Q: What does r2SCAN give for a slab model of the (11-20) surface of CuKTe (about 11 Å thick (on the ordered crystal's own axes), with Rb for the outermost K)?
A: The calculated minimum direct energy gap is 1.671 eV.

Task: estimate the r2SCAN result for a (010) slab of orthorhombic InSc2N3 (Pmmn) (9.1 Å film).
Answer: valence band maximum below the vacuum level 4.02 eV

Q: What does HSE03 give for monoclinic Sn4Ni2Co (C2/m)?
A: The calculated electronic band gap is 0.00 eV.

Task: estimate the optPBE-vdW result for the point defect O(B) in orthorhombic RuB2 (Pmmn) (1 in 16).
Answer: substitution energy 0.16 eV

Task: estimate the PBEsol result for a (100) slab of tetragonal BaNa2SiSe4 (I-42m) (11.1 Å film).
Answer: calculated electronic band gap 2.21 eV

Task: estimate the PBEsol result for rhombohedral Ge4C (R-3m).
Answer: formation enthalpy 0.49 eV per atom

Q: What does PBEsol give for a (100) slab of monoclinic NiCuO2 (C2/m) (12.1 Å film)?
A: The E_vac − EF is 4.82 eV.

Q: What does PBEsol give for a (100) slab of orthorhombic AuZr2C (Cmcm) (6.5 Å film)?
A: The average DOS within approximately ±0.2 eV of the Fermi level is 0.623 states/eV per atom.

Task: estimate the PBEsol result for the point defect Bi(V) in rhombohedral VZr3N4 (R-3m) (1 in 4).
Answer: substitution energy 6.39 eV

Task: estimate the PBEsol result for the point defect W(Cr) in A15 Cr3Ge (1 in 24).
Answer: substitution energy 0.61 eV

Task: estimate the PBEsol result for rhombohedral InSbTe2 (R-3m).
Answer: lattice constant a 4.416 angstrom, cell length c 21.89 angstrom, crystal density 6.628 g cm⁻³, avg. NN distance rNN 3.113 angstrom and minimum nearest-neighbour distance 3.091 angstrom

Q: What does r2SCAN give for a (001) slab of tetragonal CoSc2Mg2 (I4/mmm) (10.0 Å film)?
A: The average DOS within approximately ±0.2 eV of the Fermi level is 0.445 states/eV per atom, the DOS spin polarization near EF is 64.32 % and the largest local spin magnetic moment μ_spin is 1.468 μ_B.

Task: estimate the HSE12s result for a (11-20) slab of rhombohedral TiBaH4 (R-3m) (6.9 Å film).
Answer: average DOS within approximately ±0.2 eV of the Fermi level 0.229 states/eV per atom

Task: estimate the HSE06 result for the point defect Al(Ni) in orthorhombic NiNa2O2 (Immm) (under -0.5% of biaxial strain in the (100) plane (on the ordered crystal's own axes), 25% Al).
Answer: calculated highest occupied to lowest unoccupied eigenvalue gap 0.882 eV, M_tot per cell 1 μ_B and largest local spin magnetic moment μ_spin 1.167 μ_B

Q: What does r2SCAN give for orthorhombic MoW3Nb (Fmm2)?
A: The lattice constant a is 3.181 angstrom, the unit cell dimension b is 4.504 angstrom, the cell length c is 22.61 angstrom, the crystal density is 15.18 g cm⁻³, the avg. NN distance rNN is 2.732 angstrom and the minimum nearest-neighbour distance is 2.722 angstrom.

Task: estimate the PET-MAD-S 1.6 (machine-learned potential) result for Y5TiN6 (C2/m).
Answer: formation enthalpy -1.93 eV per atom